Calculated properties

monoclinic KTaS5 [P2_1/c, No. 14], sulfur-site selenium, at (0.45, 0.08, 0.05) on a 4e lattice site | r²SCAN with HSE06 band edges (remark: further charges may be stable) | charge-state transition level (0/+1) referenced to the VBM: 0.12 eV | charge-state transition level (0/+1) under the CBM: 2.30 eV
tetragonal potassium tetrahydroborate (KBH4) [P4_2/nmc, No. 137], potassium-site strontium | r²SCAN with HSE06 band edges | charge-state transition level (0/+1) referenced to the VBM: 6.80 eV | charge-state transition level (0/+1) under the CBM: 0.60 eV